r2SCAN+D3(BJ) gives In4Se3S in R3m (uniaxial [11-20] strain of -0.5%) a volume of 29 Å³ per atom.